According to HSE06 hybrid DFT, the v_Si-v_C associate in 4H-silicon carbide (on the hexagonal site of Si and the quasi-cubic site of C, net spin 2 μB at charge 0 and 1 μB at charge -1, in a metastable form at charge -1) (remark: the spin is unsure) has an acceptor ionization energy (−/0) of 2.00 eV and a (−/0) thermodynamic transition level below the conduction band edge of 1.14 eV.
At the r2SCAN meta-GGA level, a Si dangling bond (backed by three Si, a centre of the Pb family) near the interface of SiO2 on Si(001) (model 3) (0.9 Å into the Si from interface 1, total charge 0, reaction: Si• + H2 → Si-H + H) (remark: one path at one site in one model; the released atom ends up bonded, not free; the same calculation in HSE06 missed its lab check) shows an energy change from the isolated neutral dangling bond and gaseous H₂ to the initial state of 0.06 eV, a transition-state energy relative to the isolated neutral dangling bond and gas-phase H₂ of 1.20 eV, a FS energy referenced to the separated reactants, neutral dangling bond and gas-phase H₂ of 0.54 eV and a reaction energy for infinitely separated reactants and products of 1.22 eV.
According to scalar-relativistic r²SCAN, a pair of neutral Ca and Mo atoms in vacuum (lowest electronic state found, classical scattering by the repulsive part of the potential, by centre-of-mass energy) (remark: not checked against measurements) has a diffusion cross section at 100 eV of 3.96 Å², a diffusion cross section at 300 eV of 2.44 Å², a diffusion cross section at 1000 eV of 1.30 Å² and a diffusion cross section at 3000 eV of 0.637 Å².
According to optB88-vdW//r²SCAN+rVV10, the reaction MoCl5 → MoCl4* + Cl* at a full inhibitor layer of HCOOH (bound by HCOOH → CHO2* + ½ H2; 7.2 per nm²) on clean (110) facet of Mo (1.54 nm² cell) (remark: not checked against measurements; the adsorbed precursor is ionized, so this holds only at about one per cell; the inhibitors move aside, over an unknown barrier) has an activation barrier from the adsorbed state of 2.25 eV.
At the LAK on r²SCAN geometries level, an O atom (bonded to 3 In and 1 Zn; 2.70 Å from the defect) at an O vacancy holding two H (charge 0; as two H on metals; the missing O was bonded to 3 In and 1 Zn; nearest metals In at 2.1 Å, In at 2.2 Å, Zn at 2.3 Å, In at 3.1 Å and In at 3.2 Å) in amorphous mixed oxide of indium, gallium and zinc in the atomic proportions 10:1:1 (remark: such values missed their lab check; a learned potential made the glass) shows a nuclear quadrupole coupling constant C_Q of ¹⁷O of 1.63 MHz.
According to r²SCAN+rVV10, HfO₂:La,Nb (3.12 and 3.12 cat%, respectively) in the monoclinic P21/c phase (stress-free, one quasi-random Hf30LaNbO64 cell) (remark: not checked against measurements) has a B_H of 177 GPa and an arithmetic mean of the Voigt and Reuss shear moduli of 100 GPa.
At the HSE06 hybrid DFT level, SrPdSn₃ (space group I4mm) (r2SCAN structure) shows a ⟨v_F⟩ of 9.19 ×10⁵ m/s.
At the RPBE//rev-vdW-DF2 level, the reaction Ir(EtCp)(chd)(g) + 69/2 H2O2(g) → Ir(s) + 13 CO2(g) + 43 H2O(g) (chd: 1,3-cyclohexadiene) (remark: this method missed its lab check, putting depositions too far uphill) shows an electronic contribution to the reaction energy of -110.09 eV, a Δ_rG at 200 °C, p_i = 1 bar for every gas of -124.15 eV, a Δ_rG at 300 °C, p_i = 1 bar for every gas of -126.93 eV and a Δ_rG at 400 °C, p_i = 1 bar for every gas of -129.63 eV.
According to harmonic transition-state theory on r²SCAN+rVV10//rev-vdW-DF2, the reaction Rh(acac)(cod)* → Rh(CH3C(O)CHC(CH2)O)(cod)* + H* on Rh(111) precovered with 10.2 H per nm² (1.57 nm² cell, acac: acetylacetonate, cod: 1,5-cyclooctadiene) (remark: the same calculation in rev-vdW-DF2 missed its lab check on clean surfaces' barriers; the slab's lower magnetic state isn't used; may be too fast, as any rise to the separated fragments isn't counted) has a 200 °C forward rate constant, log10(k/s⁻¹) of 8.3, a 300 °C forward rate constant, log10(k/s⁻¹) of 9.2 and a 400 °C forward rate constant, log10(k/s⁻¹) of 9.8.
At the transition-state theory on HSE06-D3(BJ)//r²SCAN+rVV10 level, the reaction O-H* + HfCp(OMe)3 → O-Hf(C5H5)(OMe)2* + MeOH (HfCp(OMe)3 = (cyclopentadienyl)trimethoxohafnium) at a full inhibitor layer of acetic acid (bound by AcOH + OH* → C2H3O2* + H2O; 3.4 per nm²) on amorphous SiO₂ surface with an OH density of 4.1 nm⁻² (1.45 nm² cell, gas at 10 Pa) (remark: not checked against measurements; one patch of a glass that a learned potential made; the slab has a lower form; with estimated vibrations) shows a lg(r_net / s⁻¹) per site, competing pathways excluded, T = 150 °C of -4.7, a lg(r_net / s⁻¹) per site, competing pathways excluded, T = 250 °C of -5.0 and a lg(r_net / s⁻¹) per site, competing pathways excluded, T = 350 °C of -5.2.
According to a collision-limit estimate on ωB97M-V//PBE0-D3(BJ), the gas-phase reaction SnH(NMe2)3 → SnH(NMe2)2 + NMe2 (remark: not checked against measurements) has a log10 k_∞ (s⁻¹), upper bound, 200 °C of -6.9, a log10 k_∞ (s⁻¹), upper bound, 300 °C of -2.1 and a log10 k_∞ (s⁻¹), upper bound, 400 °C of 1.2.
According to PBEsol on HSE06 geometries, the P_Si-O_N associate in β-silicon nitride (charge -1, spin 1/2, on the N site with 3 Si at a mean 1.73 Å, about C1 symmetry, nucleus: Si with 4 N at 1.73 to 1.76 Å, 2.99 Å from the atom with the most spin) (remark: this charge is never the stable one; the isotropic part lacks core polarization) has a ²⁹Si a_iso of -40.1 MHz and a ²⁹Si anisotropic hyperfine parameter b (with A∥ = a + 2b) of -1.68 MHz.
At the ωB97M-V//ωB97X-D3(BJ) level, the Cl⁻ + BCl(OSiH₃) dissociation channel of isolated BCl₂(OSiH₃)⁻ (remark: not checked against measurements; the ion is at best metastable) shows a fragmentation energy at 0 K of 1.54 eV.
According to ωB97M-V//ωB97X-D3(BJ), the gas-phase oxidative addition Rh(acac)(cod) + HCl → RhH(acac)(cod)Cl (acac: acetylacetonate, cod: 1,5-cyclooctadiene) has an Eckart tunnelling factor κ at 100 °C for the highest TS of 1.3, an Eckart tunnelling factor κ at 200 °C for the highest TS of 1.2, an Eckart tunnelling factor κ at 300 °C for the highest TS of 1.1 and an Eckart tunnelling factor κ at 400 °C for the highest TS of 1.1.
According to ωB97M-V//ωB97X-D3(BJ), the gas-phase dissociative ionization e⁻ + c-C3F6 → C3F5 (SMILES F[C]1C(F)(F)C1(F)F) + F⁺ + 2 e⁻ (parent molecule: hexafluorocyclopropane) has a 0 K thermochemical threshold energy of 22.44 eV.
According to LAK on r²SCAN geometries, 3C-SiC (F-43m) with As on 1.56% of the Si sites (7.6×10²⁰ cm⁻³) (periodic array of neutral dopants, at the undoped r2SCAN lattice, no spin-orbit coupling) (remark: not checked against measurements) has a height of the Fermi level above the conduction band bottom of 0.406 eV.